r2SCAN gives polar orthorhombic (Pca21) Hf0.5Zr0.5O2 with Mg on 3.12% of the cation sites and Ta on 6.25% of the cation sites (stress-free, one quasi-random Zr15Hf14Ta2MgO64 cell, uniform polarization reversal with oxygen crossing the cation planes, through Pbcm) (remark: the same calculation in r2SCAN+rVV10 missed its lab check; real films switch at far lower fields) an E_c (intrinsic, max. path slope, forward) of 16.2 MV/cm and a backward intrinsic coercive field (maximum-slope estimate from the switching path) of 16.4 MV/cm.